First-principles data

Au₃Hf₂Mg (P4/mmm, tetragonal) was studied in PBEsol, where its density of states within about 0.2 eV of the Fermi level equals 0.748 states/eV per atom. Within r2SCAN, RuMo5Al2 (P-4m2) is found to have a density of states within about 0.2 eV of the Fermi level of 0.554 states/eV per atom. Y2In2S (R-3m) (-1% biaxial strain in the (0001) plane) was studied in PBEsol, where its density of states within about 0.2 eV of the Fermi level equals 0.611 states/eV per atom, its energy relative to the unstrained cell equals 1.376 meV/atom and its mean in-plane stress, positive in tension equals -0.914 GPa. Experimentally, unstrained GaFe3 (Fm-3m) has an ordered moment of 2.18 μB (for Fe, 298 K, site D). L12 GaFe₃ (-1% (001) biaxial strain) was studied in r2SCAN+SOC, where its density of states within about 0.2 eV of the Fermi level equals 0.392 states/eV per atom, its largest spin moment on one atom equals 2.553 μB and its largest orbital moment on one atom, in size equals 0.045 μB. Within HSE06, In4NP2Bi (P3m1) (remark: doubtful) is found to have a density of states within about 0.2 eV of the Fermi level of 0.127 states/eV per atom. Y3As2Bi (P-3m1) (+0.8% biaxial strain in the (0001) plane) was studied in r2SCAN, where its density of states within about 0.2 eV of the Fermi level equals 0.148 states/eV per atom, its energy relative to the unstrained cell equals 1.369 meV/atom and its mean in-plane stress, positive in tension equals 1.019 GPa. A15 AuV₃ (-1.2% (001) biaxial strain) was studied in HSE06 (remark: doubtful: the average over energy may be far from the value at the Fermi level itself, and can even change the other way), where its density of states within about 0.2 eV of the Fermi level equals 0.758 states/eV per atom. CdAuNi₂ (P4/mmm, tetragonal) (ε_[100] = +0.5%, uniaxial) was studied in r2SCAN+SOC, where its density of states within about 0.2 eV of the Fermi level equals 0.906 states/eV per atom, its mean Fermi velocity equals 2.912 10⁵ m/s, its energy relative to the unstrained cell equals 0.000 meV/atom and its uniaxial stress, positive in tension equals 0.334 GPa. Within LDA, Ti₆C (P3̄1m, trigonal) (cell parameters taken from Ti₆N) is found to have a density of states within about 0.2 eV of the Fermi level of 0.965 states/eV per atom. Within r2SCAN, MoW₂Ta (Immm, orthorhombic) (at 4 GPa) is found to have a density of states within about 0.2 eV of the Fermi level of 0.365 states/eV per atom and a mean Fermi velocity of 8.055 10⁵ m/s. Within HSE06, Cu₂CdMg₃ (P4/mmm, tetragonal) (remark: doubtful: it relaxed to a cell whose proportions differ from the given one's by over 8%) is found to have a density of states within about 0.2 eV of the Fermi level of 0.231 states/eV per atom. SnCoMn₂ (F4̄3m, cubic) (ε_[111] = -2.4%, uniaxial) was studied in revTPSS, where its density of states within about 0.2 eV of the Fermi level equals 1.047 states/eV per atom, its mean Fermi velocity equals 2.452 10⁵ m/s, its spin polarisation near the Fermi level equals -55.80 % and its largest spin moment on one atom equals 3.337 μB. Within HSE06, Sc₂PBi (P6₃/mmc, hexagonal) (at 1.5 GPa) is found to have a density of states within about 0.2 eV of the Fermi level of 0.285 states/eV per atom. Within r2SCAN, Ba₂N (dibarium nitride) (P4/nmm, tetragonal) (cell parameters taken from Ba₂O) is found to have a density of states within about 0.2 eV of the Fermi level of 0.575 states/eV per atom, a Drude plasma energy (mean over directions) of 2.296 eV, a Drude plasma energy (in the basal plane) of 2.751 eV, a Drude plasma energy (along c) of 0.818 eV, a resistivity times mean free path, ρλ (mean over directions) of 38.82 10⁻¹⁶ Ω m² and a resistivity times mean free path, ρλ (in the basal plane) of 27.05 10⁻¹⁶ Ω m². PdRuSc₂ (P4/mmm, tetragonal) (cell parameters taken from Sc₂RuNi) was studied in r2SCAN, where its density of states within about 0.2 eV of the Fermi level equals 0.278 states/eV per atom. Within PBEsol, AuPt₅ (P4/mmm, tetragonal) is found to have a density of states within about 0.2 eV of the Fermi level of 1.441 states/eV per atom.